Relaxed structures from a DFT study of these cases:
- an inhibitor layer of ethanol (bound by EtOH → C2H5O* + ½ H2) on bare cubic TaN(100), distorted
- a full inhibitor layer of ethanol (bound by EtOH → C2H5O* + ½ H2) on bare cubic TaN(100), distorted

They can include metastable forms and reference structures, such as a clean host or a free molecule. Learned potentials proposed many of the starting structures, and made any amorphous part.

A slab (C8H20N48O4Ta48), relaxed in r2SCAN+rVV10 with the first 32 atoms held:
128
Lattice="12.4087 0 0 0 12.4087 0 0 0 22.5" pbc="T T F"
N 0 0 6
N 3.102 0 6
N 6.204 0 6
N 9.306 0 6
Ta 1.551 1.551 6
Ta 4.653 1.551 6
Ta 7.755 1.551 6
Ta 10.858 1.551 6
N 0 3.102 6
N 3.102 3.102 6
N 6.204 3.102 6
N 9.306 3.102 6
Ta 1.551 4.653 6
Ta 4.653 4.653 6
Ta 7.755 4.653 6
Ta 10.858 4.653 6
N 0 6.204 6
N 3.102 6.204 6
N 6.204 6.204 6
N 9.306 6.204 6
Ta 1.551 7.755 6
Ta 4.653 7.755 6
Ta 7.755 7.755 6
Ta 10.858 7.755 6
N 0 9.306 6
N 3.102 9.306 6
N 6.204 9.306 6
N 9.306 9.306 6
Ta 1.551 10.858 6
Ta 4.653 10.858 6
Ta 7.755 10.858 6
Ta 10.858 10.858 6
Ta 0.146 0.03 8.119
Ta 6.419 0 8.143
N 4.703 1.387 8.104
N 10.862 1.397 8.133
N 1.547 1.739 8.125
N 7.736 1.764 8.087
Ta 6.01 3.124 8.143
Ta 12.244 3.11 8.117
N 1.541 4.501 8.133
N 7.759 4.466 8.124
N 4.697 4.849 8.1
N 10.848 4.836 8.084
Ta 0.149 6.226 8.121
N 4.704 7.594 8.102
N 10.86 7.596 8.111
N 1.544 7.94 8.129
N 7.738 7.977 8.07
Ta 12.245 9.31 8.118
N 1.534 10.705 8.141
N 7.754 10.668 8.118
N 10.86 11.047 8.098
N 4.692 11.055 8.099
Ta 3.019 0.01 8.224
Ta 9.147 0.015 8.212
Ta 3.244 3.113 8.189
Ta 3.024 6.216 8.221
Ta 6.422 6.209 8.162
Ta 9.146 6.225 8.205
Ta 3.242 9.317 8.191
Ta 6.008 9.331 8.152
Ta 9.451 3.106 8.309
Ta 9.451 9.314 8.283
Ta 1.662 1.464 10.22
Ta 4.522 1.503 10.214
Ta 7.806 1.454 10.193
Ta 10.772 4.523 10.224
Ta 4.526 4.731 10.21
Ta 1.678 4.768 10.228
Ta 1.665 7.669 10.225
Ta 4.518 7.698 10.217
Ta 7.799 7.668 10.194
Ta 10.771 10.745 10.204
Ta 4.531 10.935 10.212
Ta 1.675 10.968 10.231
N 0.065 3.108 10.303
N 6.146 3.101 10.321
N 0.021 6.197 10.347
N 0.053 9.325 10.315
N 6.15 9.305 10.326
N 6.175 0.014 10.374
Ta 7.774 4.632 10.421
N 6.169 6.209 10.392
N 9.379 6.185 10.435
Ta 10.808 7.835 10.402
Ta 7.799 10.825 10.409
N 0.024 12.405 10.355
Ta 10.8 1.646 10.453
N 9.379 12.395 10.464
N 3.071 3.117 10.563
N 9.179 3.059 10.581
N 3.072 9.319 10.564
N 9.206 9.266 10.557
N 3.117 0.016 10.888
N 3.111 6.219 10.905
O 10.929 1.732 12.381
H 10.266 4.592 12.378
O 7.707 4.744 12.362
H 7.285 7.657 12.378
O 10.953 7.949 12.352
O 7.711 10.978 12.353
H 7.778 0.64 12.555
H 11.171 10.001 12.563
H 11.986 4.103 12.789
H 8.863 7.016 12.999
C 10.938 4.072 13.094
C 10.746 9.11 13.103
H 6.087 5.722 13.173
C 7.786 7.054 13.167
H 9.673 9.315 13.21
C 7.66 12.11 13.161
C 10.467 2.645 13.343
C 7.181 5.661 13.282
H 9.368 2.636 13.376
H 6.666 12.192 13.624
H 9.736 12.109 13.722
H 10.832 4.693 13.987
H 7.593 7.643 14.067
C 8.757 12.088 14.205
H 10.835 2.315 14.322
H 7.383 5.277 14.29
H 0.095 8.853 14.32
C 11.433 9.017 14.449
H 8.675 11.181 14.809
H 8.677 0.546 14.865
H 11.024 8.179 15.017
H 11.283 9.935 15.021

A slab (C22H55N48O11Ta48), relaxed in r2SCAN+rVV10 with the first 32 atoms held:
184
Lattice="12.4087 0 0 0 12.4087 0 0 0 22.5" pbc="T T F"
N 0 0 6
N 3.102 0 6
N 6.204 0 6
N 9.306 0 6
Ta 1.551 1.551 6
Ta 4.653 1.551 6
Ta 7.755 1.551 6
Ta 10.858 1.551 6
N 0 3.102 6
N 3.102 3.102 6
N 6.204 3.102 6
N 9.306 3.102 6
Ta 1.551 4.653 6
Ta 4.653 4.653 6
Ta 7.755 4.653 6
Ta 10.858 4.653 6
N 0 6.204 6
N 3.102 6.204 6
N 6.204 6.204 6
N 9.306 6.204 6
Ta 1.551 7.755 6
Ta 4.653 7.755 6
Ta 7.755 7.755 6
Ta 10.858 7.755 6
N 0 9.306 6
N 3.102 9.306 6
N 6.204 9.306 6
N 9.306 9.306 6
Ta 1.551 10.858 6
Ta 4.653 10.858 6
Ta 7.755 10.858 6
Ta 10.858 10.858 6
N 10.787 11.063 8.044
Ta 9.085 0.012 8.097
N 4.624 1.383 8.07
N 10.812 1.352 8.127
N 1.567 1.744 8.128
N 7.73 1.74 8.066
Ta 9.506 3.105 8.126
Ta 12.222 3.056 8.136
N 7.788 4.441 8.125
N 1.532 4.48 8.056
N 10.891 4.816 8.115
N 4.664 4.866 8.079
Ta 0.176 6.233 8.132
Ta 6.428 6.153 8.124
Ta 9.151 6.188 8.119
N 4.717 7.56 8.053
N 7.742 7.915 8.115
N 1.512 7.96 8.107
Ta 6.025 9.35 8.126
Ta 9.464 9.281 8.143
N 1.569 10.686 8.107
N 7.759 10.675 8.135
Ta 2.874 12.406 8.135
Ta 0.141 0.026 8.193
Ta 3.283 3.135 8.151
Ta 6.031 3.133 8.215
Ta 2.951 6.232 8.209
N 10.886 7.59 8.178
Ta 3.262 9.287 8.172
Ta 12.251 9.344 8.181
N 4.593 11.039 8.178
Ta 6.321 12.366 8.249
Ta 7.68 1.448 10.147
Ta 1.674 4.728 10.141
Ta 4.575 7.818 10.131
Ta 10.868 10.765 10.124
Ta 4.684 1.627 10.159
N 3.088 0.021 10.335
N 9.271 3.057 10.312
N 0.046 3.169 10.335
N 0.028 6.192 10.328
N 6.194 6.238 10.32
N 9.348 6.199 10.328
N 9.303 12.398 10.289
Ta 1.454 1.52 10.427
Ta 10.913 1.552 10.387
N 3.085 3.075 10.379
Ta 7.776 4.643 10.396
Ta 10.844 4.618 10.373
Ta 4.695 4.68 10.373
Ta 1.652 7.686 10.409
Ta 7.822 7.702 10.39
N 0.039 9.227 10.389
N 6.184 9.269 10.351
N 9.281 9.32 10.358
N 3.09 9.382 10.385
Ta 1.454 10.893 10.396
Ta 7.632 10.912 10.441
N 6.261 3.084 10.487
N 3.209 6.199 10.472
Ta 10.872 7.767 10.475
Ta 4.695 10.894 10.49
N 12.295 12.362 10.472
N 6.116 0.08 10.568
O 1.541 1.59 12.333
O 10.713 1.584 12.307
O 4.677 4.633 12.314
O 7.909 4.669 12.294
O 11.017 4.66 12.287
O 1.713 7.594 12.345
O 7.609 7.667 12.294
O 10.826 7.753 12.331
O 1.362 10.772 12.327
O 7.806 10.867 12.327
O 4.619 10.879 12.393
H 0.568 4.126 12.613
H 5.588 7.699 12.622
H 11.793 10.521 12.827
H 10.292 12.058 12.843
H 4.948 2.68 12.899
H 8.836 2.966 12.944
H 0.153 5.845 12.89
H 6.382 6.165 12.949
H 7.688 1.017 12.999
H 3.303 3.316 13.035
C 12.208 4.816 13.022
H 6.024 0.388 13.133
H 2.388 5.797 13.102
H 3.569 7.083 13.086
C 6.507 7.243 13.053
H 0.417 9.119 13.066
H 11.931 0.228 13.205
C 10.876 0.517 13.204
H 3.358 1.186 13.212
C 4.359 3.581 13.172
H 3.183 9.68 13.214
C 0.386 10.204 13.169
H 7.094 3.099 13.304
C 8.039 3.654 13.259
C 2.503 6.88 13.264
C 2.283 1.038 13.396
H 2.122 12.369 13.4
H 4.861 9.197 13.517
C 4.184 10.053 13.451
C 7.018 0.373 13.58
H 8.898 9.088 13.574
C 7.576 11.378 13.606
H 9.74 6.748 13.711
C 10.426 7.6 13.666
H 6.888 10.702 14.125
C 9.761 8.852 14.192
H 10.445 9.7 14.183
H 8.521 11.357 14.159
H 11.322 7.359 14.252
C 12.028 4.495 14.489
C 6.621 7.628 14.511
H 6.964 0.79 14.591
C 10.414 0.872 14.603
H 9.376 1.205 14.599
H 11.62 3.493 14.605
C 4.633 3.944 14.616
C 8.379 4.234 14.615
H 9.334 4.75 14.563
H 6.71 8.706 14.648
C 0.591 10.59 14.622
C 1.87 1.66 14.712
H 2.04 2.737 14.715
H 5.67 4.251 14.746
C 2.131 7.241 14.687
C 4.188 10.788 14.777
H 3.493 11.625 14.77
H 0.459 11.657 14.8
H 0.808 1.49 14.896
H 3.99 4.771 14.925
H 7.616 4.94 14.946
H 1.073 7.045 14.873
H 2.316 8.298 14.878
H 1.597 10.321 14.943
H 11.022 1.668 15.032
H 0.585 4.541 14.997
H 11.358 5.206 14.973
H 7.498 7.158 14.958
H 5.734 7.28 15.047
H 5.179 11.173 15.019
H 9.432 8.692 15.223
H 4.437 3.092 15.271
H 12.295 10.047 15.254
H 10.493 12.406 15.254
H 8.456 3.437 15.359
H 2.718 6.655 15.397
H 2.435 1.22 15.537
H 3.893 10.103 15.576

A slab (C22H55N48O11Ta48), relaxed in r2SCAN+rVV10 with the first 32 atoms held:
184
Lattice="12.4087 0 0 0 12.4087 0 0 0 22.5" pbc="T T F"
N 0 0 6
N 3.102 0 6
N 6.204 0 6
N 9.306 0 6
Ta 1.551 1.551 6
Ta 4.653 1.551 6
Ta 7.755 1.551 6
Ta 10.858 1.551 6
N 0 3.102 6
N 3.102 3.102 6
N 6.204 3.102 6
N 9.306 3.102 6
Ta 1.551 4.653 6
Ta 4.653 4.653 6
Ta 7.755 4.653 6
Ta 10.858 4.653 6
N 0 6.204 6
N 3.102 6.204 6
N 6.204 6.204 6
N 9.306 6.204 6
Ta 1.551 7.755 6
Ta 4.653 7.755 6
Ta 7.755 7.755 6
Ta 10.858 7.755 6
N 0 9.306 6
N 3.102 9.306 6
N 6.204 9.306 6
N 9.306 9.306 6
Ta 1.551 10.858 6
Ta 4.653 10.858 6
Ta 7.755 10.858 6
Ta 10.858 10.858 6
N 1.556 4.451 8.042
Ta 0.161 0.019 8.117
Ta 2.886 0.016 8.11
Ta 6.351 0.044 8.149
N 10.83 1.349 8.106
N 4.637 1.389 8.148
N 1.541 1.736 8.129
N 7.773 1.762 8.078
Ta 3.295 3.081 8.105
Ta 9.532 3.096 8.14
N 7.796 4.455 8.08
N 4.609 4.807 8.148
N 10.843 4.834 8.119
Ta 2.927 6.227 8.129
Ta 9.12 6.229 8.122
N 4.65 7.581 8.067
N 10.854 7.584 8.074
N 7.679 7.929 8.123
N 1.494 7.954 8.105
Ta 5.996 9.328 8.136
Ta 12.212 9.324 8.134
N 10.807 11.046 8.057
N 4.628 11.067 8.064
Ta 9.082 12.407 8.106
Ta 12.232 3.075 8.213
Ta 0.156 6.194 8.162
Ta 6.339 6.166 8.158
N 1.52 10.703 8.201
N 7.695 10.698 8.198
Ta 6.044 3.117 8.303
Ta 3.213 9.3 8.257
Ta 9.398 9.282 8.262
Ta 1.501 4.758 10.131
Ta 10.774 10.774 10.14
Ta 7.65 1.553 10.159
Ta 7.645 4.646 10.163
Ta 4.578 10.764 10.154
N 3.079 0.011 10.297
N 9.266 0.019 10.302
N 3.051 3.111 10.29
N 9.256 3.106 10.349
N 3.103 6.149 10.333
N 9.255 6.138 10.343
N 12.335 6.261 10.334
N 12.354 12.335 10.326
Ta 1.423 1.575 10.391
Ta 4.705 1.618 10.416
Ta 10.9 1.603 10.373
Ta 10.891 4.571 10.404
N 6.139 6.233 10.351
Ta 1.52 7.789 10.393
Ta 4.485 7.771 10.396
Ta 7.736 7.791 10.427
Ta 10.709 7.772 10.395
N 6.16 9.302 10.351
N 12.36 9.315 10.359
N 6.162 12.346 10.368
N 0.06 3.165 10.47
Ta 4.73 4.526 10.523
N 3.028 9.335 10.531
Ta 1.569 10.841 10.489
Ta 7.775 10.798 10.475
N 9.258 9.32 10.55
N 6.321 3.082 10.691
O 4.602 1.472 12.343
O 10.774 1.513 12.31
O 1.495 1.638 12.3
O 10.954 4.595 12.313
O 1.519 7.547 12.302
O 7.66 7.673 12.342
O 10.795 7.804 12.318
O 4.551 7.886 12.328
O 4.616 4.621 12.407
H 1.741 5.489 12.382
O 7.756 10.837 12.368
O 1.466 10.894 12.37
H 4.589 9.92 12.626
H 7.652 5.667 12.714
H 8.779 1.789 12.754
H 10.665 9.81 12.764
H 4.583 11.89 12.833
H 9.375 0.123 12.855
H 0.545 3.348 12.921
H 0.229 6.152 13.04
C 1.302 6.342 12.972
H 3.078 0.348 13.114
C 9.646 1.164 13.067
H 2.32 3.319 13.101
H 6.145 6.519 13.068
C 7.231 6.599 13.138
C 4.193 8.994 13.106
H 3.105 9.1 13.124
C 4.164 0.439 13.187
C 1.403 2.72 13.2
H 9.665 5.845 13.249
C 10.412 8.822 13.204
H 9.325 8.821 13.311
H 0.464 12.378 13.347
H 6.187 2.577 13.369
H 9.317 4.109 13.432
C 10.118 4.865 13.403
H 12.109 10.786 13.381
H 7.215 0.027 13.517
C 0.659 11.308 13.451
H 7.072 4.091 13.596
H 6.175 11.019 13.638
C 7.218 11.337 13.557
C 4.912 4.27 13.735
C 6.213 3.511 13.924
H 4.081 3.665 14.116
H 3.065 6.481 14.172
H 4.93 5.198 14.322
C 1.996 6.329 14.315
H 12.198 8.589 14.366
C 11.122 8.66 14.529
C 4.769 8.913 14.501
H 5.856 8.914 14.463
C 4.59 0.675 14.625
C 9.872 1.348 14.552
C 1.236 2.238 14.627
C 7.673 6.738 14.582
H 5.672 0.75 14.722
C 10.89 4.851 14.709
H 8.737 6.962 14.657
H 9.041 11.129 14.698
H 0.268 1.752 14.756
H 10.168 2.37 14.78
H 11.469 3.933 14.806
H 1.836 5.374 14.82
H 11.58 5.692 14.765
H 7.943 9.752 14.819
H 1.538 9.916 14.846
C 7.992 10.839 14.76
C 1.328 10.984 14.768
H 10.655 0.672 14.906
H 2.017 1.53 14.901
H 2.268 11.527 14.867
H 4.158 1.601 15.009
H 6.341 3.29 14.988
H 1.605 7.127 14.951
H 10.791 7.75 15.034
H 4.438 8.002 15.003
H 8.955 1.125 15.102
H 7.481 5.807 15.122
H 7.123 7.532 15.086
H 4.439 9.769 15.095
H 10.92 9.507 15.189
H 1.286 3.084 15.318
H 4.249 12.263 15.259
H 10.201 4.917 15.555
H 0.679 11.272 15.599
H 7.569 11.256 15.678
